DFT results

Compound & Method & Remark & Result \\
\hline
H atom transfer from adsorbed CHNH$_2$ to the Al-terminated Al$_3$Ti(110) surface, leaving CHNH* & optB88-vdW//rev-vdW-DF2 & the same calculation in rev-vdW-DF2 missed its lab check & activation barrier from the adsorbed reactant 0.92 eV \\
Al(CH$_3$)Cl$_2$* ⟶ Al(CH$_3$)Cl* + Cl* at the Al-terminated (110) facet of γ-phase TiAl & r2SCAN+rVV10//rev-vdW-DF2 & the same calculation in rev-vdW-DF2 missed its lab check; the slab's lower magnetic state isn't used & activation barrier from the adsorbed reactant 0.27 eV; energy of the transition state relative to the gas-phase reactant -1.59 eV \\